Computed values

Q: What does r²SCAN give for a Ga atom (bonded to 4 O; 3.53 Å from the defect) at an O vacancy (charge +2; the missing O was bonded to 3 Ga; nearest metals Ga at 1.7 Å, Ga at 2.0 Å, Ga at 2.0 Å, Ga at 3.0 Å and Ga at 3.5 Å) in non-crystalline Ga2O3 (remark: such values missed their lab check; a learned potential made the glass; includes a lasting rearrangement of the glass)?
A: The quadrupole coupling C_Q of ⁷¹Ga is 23.8 MHz and the field-gradient asymmetry η is 0.85.

Task: estimate the r²SCAN result for a Ga atom (bonded to 5 O; 3.16 Å from the defect) at an O vacancy holding one H (charge -1; as H on metal; the missing O was bonded to 2 Ga and 2 Zn; nearest metals Zn at 1.3 Å, Zn at 1.6 Å, Ga at 2.3 Å, In at 2.8 Å and Ga at 3.2 Å) in a-InGaZnO4 cooled at a rate of 3 × 10¹² K/s (remark: such values missed their lab check; a learned potential made the glass; it may ionize in a larger cell; metals trap two of the electrons, and in HSE06 such forms are almost never as stable as charge +1).
Answer: quadrupole coupling C_Q of ⁷¹Ga -10.0 MHz and field-gradient asymmetry η 0.16

Q: What does LAK on r2SCAN geometries give for a Ga atom (bonded to 4 O; 3.46 Å from the defect) at interstitial H (charge -1; as a hydroxyl; nearest metals Zn at 2.3 Å, Ga at 2.3 Å, Ga at 2.5 Å, Ga at 3.2 Å and Zn at 3.3 Å) in a-GaZnO (Ga:Zn = 1:1) (remark: such values missed their lab check; a learned potential made the glass; it may ionize in a larger cell; metals trap two of the electrons, and in HSE06 such forms are almost never as stable as charge +1; includes a lasting rearrangement of the glass)?
A: The quadrupole coupling C_Q of ⁷¹Ga is -21.0 MHz.